[r2SCAN+rVV10] hydroxylated (001) surface of monoclinic HfO2 with 7.6 bridging OH groups per nm², C atom (bonded to O and 2 C, and to O of the surface) of intact adsorbed hexafluoroacetylacetone (enol), at a coverage of 0.95/nm² (remark: at best metastable, as a reacted form is lower): C-O bond distance = 1.41 angstrom, shortest C-C bond distance = 1.50 angstrom, maximum bond distance r_max(C–C) = 1.56 angstrom, C–O bond length to the surface = 1.42 angstrom, height z (z = 0 at the top heavy atom of the adsorbate-free surface) = 1.3 angstrom
[r2SCAN meta-GGA] Ga at the coincidence interface of Mo(001) with TiN(001), substituting on the most compressed Mo site, one solute atom per 0.79 nm², matched at 8:9 surface cells, rotated by 45°, TiN strained by -0.7% and -0.7% (remark: not checked against measurements; an idealized interface, with no sites tried inside the TiN): segregation energy relative to a substitutional site in bulk Mo (negative = favorable segregation) = 0.01 eV
[RPBE//rev-vdW-DF2] SiH3SiHSiH3 adsorbed on a silicon-terminated Mo3Si(110) slab precovered with 14.8 fluorine atoms per nm², supercell area of 1.35 nm² (remark: the same calculation in rev-vdW-DF2 missed its lab check on clean surfaces; the surface itself rearranges; the layer rearranges into a lower form than its reference; may include a further rebuilding of the surface): formation energy (reference species: SiH4(g), H2(g)) = 1.78 eV
[HSE06 ΔSCF on r2SCAN geometries] a-InGaZnO (In:Ga:Zn = 4:2:3), In atom (with a share of the trapped electrons; neighbours O at 2.09, 2.16 and 2.17 Å; nearest metal In at 2.82 Å; 1.73 Å from the defect) at an O vacancy holding one H (charge -1; as H on metal; the missing O was bonded to 2 In and 2 Zn; nearest metals In at 1.7 Å, In at 2.1 Å, Zn at 2.3 Å, Zn at 2.3 Å and In at 3.2 Å) (remark: not checked against measurements; a learned potential made the glass; metals trap two of the electrons, and in HSE06 such forms are almost never as stable as charge +1; without the cell's charged background, about 0.2 eV higher per unit of positive charge): ΔE_B(In 3d) with respect to the pristine-film In average = -0.26 eV
[r2SCAN meta-GGA] 3C-SiC (space group F-43m), Fe on Si's site, net spin 2 μB at charge +2 and 1 μB at charge +1 (remark: the spin is unsure; one charge would lose its carrier to a band; such energies were too low in their lab check): classical (Franck-Condon) emission energy for radiative electron capture at charge +2 = 1.58 eV, vertical hole photoionization energy of the defect in charge state +2 = 0.14 eV
[r2SCAN meta-GGA] H diffusion along the coincidence interface of Ru(0001) with Al-terminated α-Al2O3(0001), periodic interface cell with 3:1 surface cells, 30° between the lattices, Al2O3 strain -1.6% × -1.6% (remark: this method missed its lab check; an idealized interface; the cell's two interfaces act on each other across the thin layer): relative stability of substitutional H (energy above the lowest-energy H state there) = 1.14 eV
[HSE06 hybrid DFT] Al8SbAs7 (space group F-43m), K on Al's site, an ordered alloy, on the 16e site with 4 As neighbours at a mean 2.48 Å, with the pure elements as reservoirs (remark: not checked against measurements): formation energy for E_F in the middle of the band gap = 3.38 eV, most stable charge state with the Fermi level at midgap = -1 e, formation energy (charge 0, Fermi level at VBM) = 3.64 eV, formation energy (charge -1, Fermi level at VBM) = 4.21 eV, formation energy (charge -2, Fermi level at VBM) = 5.39 eV
[DFT (PBEsol)] H-passivated Ge(100)-2×1 surface made up of H–Ge–Ge–H dimers, band of the umbrella of CH3 bonded to C (mixed with the wag of CH2 bonded to C and N; 3 modes per cell) at the reacting site after the step Ge-H* + Hf(NEtMe)4 → Ge-Hf(NEtMe)3* + HNEtMe, 1.3 nm² surface cell (remark: not checked against measurements; the product may have lower forms): infrared intensity per cell for polarization perpendicular to the surface = 20 km/mol